Computed values

subsurface interstitial H under the Si/Ti-terminated C54-TiSi2(131) surface, axes a < b < c, 1.4 H atoms/nm², most stable site 2.15 to 4.3 Å deep by rev-vdW-DF2 -> lowest of the three vibrational frequencies of H (host atoms fixed) 564 cm-1, frequency ν of the second stiffest of the three localized H modes with the host held fixed 1049 cm-1, highest of the three vibrational frequencies of H (host atoms fixed) 1444 cm-1
subsurface interstitial H beneath the ferromagnetic Ni(111) surface, the most weakly bound atom of an adsorbed layer of 10.5 H atoms/nm² (5 per cell), with the others left on the surface, most stable site up to 2.15 Å deep by rev-vdW-DF2 -> lowest of the three vibrational frequencies of H (host atoms fixed) 747 cm-1, frequency ν of the second stiffest of the three localized H modes with the host held fixed 823 cm-1, highest of the three vibrational frequencies of H (host atoms fixed) 869 cm-1
Ru(10-10) with subsurface interstitial H, the most weakly bound atom of an adsorbed layer of 14.4 H atoms/nm² (10 per cell), with the others left on the surface, most stable site up to 2.15 Å deep by rev-vdW-DF2 -> lowest of the three vibrational frequencies of H (host atoms fixed) 830 cm-1, frequency ν of the second stiffest of the three localized H modes with the host held fixed 913 cm-1, highest of the three vibrational frequencies of H (host atoms fixed) 962 cm-1
Rh(100) with subsurface interstitial H, the most weakly bound atom of an adsorbed layer of 10.4 H atoms/nm² (6 per cell), with the others left on the surface, most stable site 2.15 to 4.3 Å deep by rev-vdW-DF2 -> lowest of the three vibrational frequencies of H (host atoms fixed) 587 cm-1, frequency ν of the second stiffest of the three localized H modes with the host held fixed 632 cm-1, highest of the three vibrational frequencies of H (host atoms fixed) 643 cm-1